First-principles data

| Formula | Space group | Case | Method | Remark | Result |
|---|---|---|---|---|---|
| 4H-carborundum | - | Ge replacing C (GeC), 4H structure, h site of the C sublattice, 1 × 10^20 charge-neutral defects per cm³ | HSE06 (partly with r2SCAN force constants) + T-matrix and Boltzmann transport | the same calculation in r2SCAN missed its lab check | mean inverse phonon lifetime at 2 THz from the defect mass difference alone 0.38 ns⁻¹; mean inverse phonon lifetime at 3 THz from the defect mass difference alone 2.4 ns⁻¹; mean inverse phonon lifetime at 4 THz from the defect mass difference alone 11 ns⁻¹; mean inverse phonon lifetime at 6 THz from the defect mass difference alone 180 ns⁻¹; mean inverse phonon lifetime at 8 THz from the defect mass difference alone 110 ns⁻¹; mean inverse phonon lifetime at 12 THz from the defect mass difference alone 61 ns⁻¹ |
| alpha-Al2O3 | R-3c | Sb on Al's site, charge +2, no free-carrier scattering, 1e20 defects/cm³ | r2SCAN + T-matrix and Boltzmann transport | this method missed its lab check on dopants that give free carriers | mean inverse phonon lifetime at 2 THz from the defect mass difference alone 1.2 ns⁻¹; mean inverse phonon lifetime at 3 THz from the defect mass difference alone 11 ns⁻¹; mean inverse phonon lifetime at 4 THz from the defect mass difference alone 100 ns⁻¹; mean inverse phonon lifetime at 6 THz from the defect mass difference alone 150 ns⁻¹; mean inverse phonon lifetime at 8 THz from the defect mass difference alone 78 ns⁻¹; mean inverse phonon lifetime at 12 THz from the defect mass difference alone 43 ns⁻¹ |
| gallium(III) phosphide (GaP) | - | C replacing Ga (CGa), charge +1, defect conc. 1E20 cm-3, w/o free-carrier scattering | HSE06 (partly with r2SCAN force constants) + T-matrix and Boltzmann transport | the same calculation in r2SCAN missed its lab check on dopants that give free carriers | mean inverse phonon lifetime at 0.5 THz from the defect mass difference alone 0.0059 ns⁻¹; mean inverse phonon lifetime at 1 THz from the defect mass difference alone 0.097 ns⁻¹; mean inverse phonon lifetime at 1.5 THz from the defect mass difference alone 0.52 ns⁻¹; mean inverse phonon lifetime at 2 THz from the defect mass difference alone 1.8 ns⁻¹; mean inverse phonon lifetime at 3 THz from the defect mass difference alone 14 ns⁻¹ |
| IGZO (ZnInGaO$_4$) | R3m | Cr replacing In (CrIn), ordered supercell, q = 0, 3 unpaired spins, defect density 1e20 cm⁻³ | HSE06 (partly with r2SCAN force constants) + T-matrix and Boltzmann transport | the same calculation in r2SCAN missed its lab check; leaves out scattering by the defect's spin or reorientation; the real, disordered material conducts heat much less well | mean inverse phonon lifetime at 0.5 THz from the defect mass difference alone 0.0042 ns⁻¹; mean inverse phonon lifetime at 1 THz from the defect mass difference alone 0.064 ns⁻¹; mean inverse phonon lifetime at 1.5 THz from the defect mass difference alone 0.33 ns⁻¹; mean inverse phonon lifetime at 2 THz from the defect mass difference alone 0.86 ns⁻¹; mean inverse phonon lifetime at 3 THz from the defect mass difference alone 11 ns⁻¹; mean inverse phonon lifetime at 4 THz from the defect mass difference alone 15 ns⁻¹ |